optB88-vdW//rev-vdW-DF2 run on Ta(CH3)2(NH3)Cl2(ads) → Ta(CH3)(NH3)Cl2(ads) + CH3(ads) on ε-TaN(10-11) (N termination) (remark: the same calculation in rev-vdW-DF2 missed its lab check) finished: activation energy from the adsorbed reactant = 0.46 eV
r2SCAN+rVV10//rev-vdW-DF2 run on the reaction SiBr3N(CH3)2* → SiBr2N(CH3)2* + Br* on Si-terminated NbSi2(10-12) (remark: the same calculation in rev-vdW-DF2 missed its lab check) finished: activation energy from the adsorbed reactant = 0.45 eV, saddle-point energy with respect to the gaseous reactant = -0.35 eV
r2SCAN+rVV10//rev-vdW-DF2 run on RuOF4* dissociation to RuOF3* + F* at the (0001) surface of ruthenium (remark: the same calculation in rev-vdW-DF2 missed its lab check) finished: activation energy from the adsorbed reactant = 0.31 eV, saddle-point energy with respect to the gaseous reactant = -5.10 eV
optB88-vdW//rev-vdW-DF2 run on CNH(a) → NH(a) + C(a) on the iridium (111) surface (remark: the same calculation in rev-vdW-DF2 missed its lab check) finished: activation energy from the adsorbed reactant = 1.98 eV
rev-vdW-DF2 run on SiN(ads) → N(ads) + Si(ads) on δ-Ni2Si(100) (Ni-terminated, cell axes b < a < c) (remark: this method missed its lab check) finished: activation energy from the adsorbed reactant = 0.95 eV
RPBE//rev-vdW-DF2 run on cyclo[CCCHCHCH]* → CCHCHCHC* on the Si-terminated (110) slab of Mo3Si finished: activation energy from the adsorbed reactant = 1.11 eV
optB88-vdW//rev-vdW-DF2 run on the reaction CCO* → CO* + C* on Ni(111) (remark: the same calculation in rev-vdW-DF2 missed its lab check) finished: activation energy from the adsorbed reactant = 0.98 eV
rev-vdW-DF2 run on decomposition step of surface-bound cyclic C(CCHO)CCHCHCH to cyclic C(CCH)CCHCHCH plus adsorbed O on Rh(211) (remark: this method missed its lab check) finished: activation energy from the adsorbed reactant = 1.32 eV
rev-vdW-DF2 run on surface decomposition of COH* to CO* + H* on the Al termination of RuAl(100) (remark: this method missed its lab check) finished: activation energy from the adsorbed reactant = 0.86 eV
r2SCAN+rVV10//rev-vdW-DF2 run on Si2H6* dissociation to SiH3SiH2* + H* at the (110) surface of tungsten (remark: the same calculation in rev-vdW-DF2 missed its lab check; an adsorbate has partly split; it probably has a faster way to split; further bonds break past the saddle) finished: activation energy from the adsorbed reactant = 0.03 eV
RPBE//rev-vdW-DF2 run on the reaction Mo((CH3)3CN)2(N(CH3)2)2(NH2)* → Mo((CH3)3CN)2(N(CH3)2)2* + NH2* on Mo/N-terminated β-Mo2N(001) finished: activation energy from the adsorbed reactant = 0.31 eV
optB88-vdW//rev-vdW-DF2 run on SiF4* dissociation to SiF3* + F* over F-precovered (14.5 nm⁻²), Si-terminated tetragonal MoSi2(112), supercell area of 1.24 nm² (remark: the same calculation in rev-vdW-DF2 missed its lab check on clean surfaces' barriers; the surface itself rearranges; the layer rearranges into a lower form than its reference; the layer has a lower arrangement that the search missed; counts from the reactant's rearranged layer; the top may be too high, as its layer is in a higher form than the reactant's; may include a further rebuilding of the surface; only an estimate, as no saddle converged) finished: activation energy from the adsorbed reactant = 3.34 eV